| crystal | case | functional | remark | d(Si–Cl) between the attacked atom and the Cl from the molecule [Å] |
|---|---|---|---|---|
| organosilicate glass (SiCOH) with CH3/Si = 1/3 (Si$_{30}$C$_{10}$O$_{55}$H$_{30}$ model) | reaction Si-CH3 + HCl → Si-Cl + CH4 of one molecule with one Si-CH3 bond, at one 1.83 Å bond picked as typical, with the attacked Si bonded to 3 O and 1 C, and the leaving C to 3 H and 1 Si at angles of 109°, 111° and 112° to the bond, in the product | r2SCAN+rVV10 | the glass is a bond-switching model | 2.03 |
| amorphous Si$_{40}$C$_{44}$H$_{60}$ (SiC:H, [H] = 42 at.%) | reaction Si-H + HCl → Si-Cl + H2 of one molecule with one Si-H bond, at one 1.49 Å bond picked for a low transition state, with the attacked Si bonded to 1 H and 3 C, and the leaving H to 1 Si, in the product | r2SCAN+rVV10 | the glass is a bond-switching model | 2.08 |